DFT results

DFT-r2SCAN predicts that the (010) facet of FeSeS (Pmn2₁, #31) (Se-terminated, with Fe beneath) has a perpendicular relaxation of the outermost selenium atoms away from the slab's central plane of 0.06 Å.
DFT-r2SCAN gives the (101̄0) facet of manganese nickel arsenide MnNiAs (P6̄2m, #189) (Mn-terminated, with As beneath) a perpendicular relaxation of the outermost manganese atoms away from the slab's central plane of -0.17 Å.
DFT-r2SCAN gives the (0001) surface of BeO (P63/m) (ending in BeO over BeO) a perpendicular relaxation of the outermost beryllium atoms away from the slab's central plane of -0.17 Å and a perpendicular relaxation of the outermost oxygen atoms away from the slab's central plane of -0.01 Å.
DFT-r2SCAN predicts that the (001) facet of yttrium palladium silicide Y₂Pd₅Si₂ (P4/mmm, #123) (terminated by half a layer of Y, with Si beneath) has a perpendicular relaxation of the outermost yttrium atoms away from the slab's central plane of -0.37 Å.
DFT-r2SCAN predicts that the (0001) surface of Ba2CaSi2O6 (R-3m) (ending in Si over Ba) has a perpendicular relaxation of the outermost silicon atoms away from the slab's central plane of -0.02 Å.
DFT-r2SCAN gives the (010) facet of thortveitite-type scandium digermanate (C2/m, #12) (Sc-terminated, with 2 O beneath) a perpendicular relaxation of the outermost scandium atoms away from the slab's central plane of -0.30 Å.
DFT-r2SCAN gives the (210) facet of titanium nickel phosphide TiNiP (Pnma, #62) (P-terminated, with Ti beneath) a perpendicular relaxation of the outermost phosphorus atoms away from the slab's central plane of 0.01 Å.
DFT-r2SCAN predicts that the (110) surface of pyrochlore La2Hf2O7 (Fd-3m) (ending in half a plane of LaHf over 2 O) has a perpendicular relaxation of the outermost lanthanum atoms away from the slab's central plane of -0.06 Å and a perpendicular relaxation of the outermost hafnium atoms away from the slab's central plane of -0.19 Å.
r²SCAN+rVV10 predicts that the (101̄1) facet of intermetallic La₃MgBi₅ (P6₃/mcm, #193) (terminated by half a layer of LaBi, with Bi beneath) has a perpendicular relaxation of the outermost bismuth atoms away from the slab's central plane of 0.10 Å and a perpendicular relaxation of the outermost lanthanum atoms away from the slab's central plane of -0.26 Å.
DFT-r2SCAN predicts that the (100) surface of Fe2VSi (Fm-3m) (ending in half a plane of VSi over 2 Fe) has a perpendicular relaxation of the outermost vanadium atoms away from the slab's central plane of 0.11 Å and a perpendicular relaxation of the outermost silicon atoms away from the slab's central plane of 0.01 Å.
DFT-r2SCAN predicts that the (111) facet of Heusler Ni₂ZrGa (Fm3̄m, #225) (terminated by half a layer of Ga, with Ni beneath) has a perpendicular relaxation of the outermost gallium atoms away from the slab's central plane of -0.24 Å.
DFT-r2SCAN predicts that the (101̄2) facet of ytterbium copper silicide YbCuSi (P6₃/mmc, #194) (CuSi-terminated, with 2 Yb beneath) has a perpendicular relaxation of the outermost silicon atoms away from the slab's central plane of -0.57 Å and a perpendicular relaxation of the outermost copper atoms away from the slab's central plane of -0.94 Å.
DFT-r2SCAN gives the (10-1) surface of LuTa3O9 (P21/m) (ending in 2 O over Lu and O) a perpendicular relaxation of the outermost oxygen atoms away from the slab's central plane of -0.01 Å.
r²SCAN+rVV10 gives the (0001) facet of CoGeTe₃ (R3̄, #148) (terminated by 3 Te, with Ge beneath) a perpendicular relaxation of the outermost tellurium atoms away from the slab's central plane of 0.04 Å.
DFT-r2SCAN predicts that the (010) facet of strontium thulium tantalum oxide Sr₂TmTaO₆ (P2₁/c, #14) (O-terminated, with O and SrO beneath) has a perpendicular relaxation of the outermost oxygen atoms away from the slab's central plane of -0.36 Å.
DFT-r2SCAN predicts that the (010) surface of PuPt (Cmcm) (ending in Pu over Pt) has a perpendicular relaxation of the outermost plutonium atoms away from the slab's central plane of -0.01 Å.
DFT-r2SCAN gives the (101̄0) facet of intermetallic PuGa₂ (P6/mmm, #191) (Ga-terminated, with Pu beneath) a perpendicular relaxation of the outermost gallium atoms away from the slab's central plane of 0.05 Å.
DFT-r2SCAN predicts that the (100) surface of Nb2P5 (Pnma) (ending in P over P) has a perpendicular relaxation of the outermost phosphorus atoms away from the slab's central plane of -0.05 Å.
r²SCAN+U predicts that the (011̄2) facet of nickel palladium oxide NiPdO₃ (R3̄, #148) (terminated by 2 O, with Ni beneath) has a perpendicular relaxation of the outermost oxygen atoms away from the slab's central plane of -0.05 Å.
DFT-r2SCAN gives the (131) facet of titanium carbide Ti₆C₅ (C2/m, #12) (Ti₆C₅-terminated, with Ti₆C₅ beneath) a perpendicular relaxation of the outermost titanium atoms away from the slab's central plane of -0.08 Å and a perpendicular relaxation of the outermost carbon atoms away from the slab's central plane of 0.03 Å.
r²SCAN+rVV10 gives the (001) facet of lanthanum bismuth nitride La₂BiN (P4/nmm, #129) (La-terminated, with Bi beneath) a perpendicular relaxation of the outermost lanthanum atoms away from the slab's central plane of -0.05 Å.
DFT-r2SCAN gives the (101̄) facet of Lu₆Ge₄O₁₇ (P2/c, #13) (O-terminated, with Ge and Lu beneath) a perpendicular relaxation of the outermost oxygen atoms away from the slab's central plane of 0.66 Å.
DFT-r2SCAN predicts that the (011̄2) facet of lithium strontium ruthenium oxide LiSr₃RuO₆ (R3̄c, #167) (terminated by half a layer of LiSr, with O beneath) has a perpendicular relaxation of the outermost lithium atoms away from the slab's central plane of -0.33 Å and a perpendicular relaxation of the outermost strontium atoms away from the slab's central plane of -0.20 Å.
DFT-r2SCAN predicts that the (112) facet of intermetallic LaZnIn₅ (P4/mmm, #123) (terminated by 2 In, with LaZnIn beneath) has a perpendicular relaxation of the outermost indium atoms away from the slab's central plane of 0.04 Å.
DFT-r2SCAN gives the (101) facet of thorium rhodium boride ThRh₄B₄ (P4₂/nmc, #137) (terminated by half a layer of Th₂B₂, with Rh beneath) a perpendicular relaxation of the outermost boron atoms away from the slab's central plane of -0.37 Å and a perpendicular relaxation of the outermost thorium atoms away from the slab's central plane of -0.16 Å.
DFT-r2SCAN predicts that the (100) facet of X1 phase yttrium monosilicate (O-terminated, with YO beneath) has a perpendicular relaxation of the outermost oxygen atoms away from the slab's central plane of -0.08 Å.
r²SCAN+U predicts that the (100) facet of bismuth chromite (BiCrO₃) (Pnma, #62) (terminated by 2 O, with Bi beneath) has a perpendicular relaxation of the outermost oxygen atoms away from the slab's central plane of -0.20 Å.
DFT-r2SCAN gives the (110) facet of A15 vanadium-gallium (terminated by half a layer of Ga, with 2 V beneath) a perpendicular relaxation of the outermost gallium atoms away from the slab's central plane of -0.15 Å.
DFT-r2SCAN gives the (100) facet of intermetallic Ti₂NiIr (Fm3̄m, #225) (terminated by half a layer of Ti, with NiIr beneath) a perpendicular relaxation of the outermost titanium atoms away from the slab's central plane of -0.13 Å.
r²SCAN+rVV10 gives the (201̄) facet of bismuth sulfide Bi₃S₄ (C2/m, #12) (BiS-terminated, with S beneath) a perpendicular relaxation of the outermost bismuth atoms away from the slab's central plane of -0.11 Å and a perpendicular relaxation of the outermost sulfur atoms away from the slab's central plane of 0.07 Å.
DFT-r2SCAN gives the (101̄0) facet of yttrium aluminum germanide YAl₂Ge₂ (P3̄m1, #164) (terminated by half a layer of Y, with AlGe beneath) a perpendicular relaxation of the outermost yttrium atoms away from the slab's central plane of -0.34 Å.
DFT-r2SCAN gives the (100) surface of Hf2Te (C2/m) (ending in Hf2Te over Te) a perpendicular relaxation of the outermost tellurium atoms away from the slab's central plane of 0.07 Å.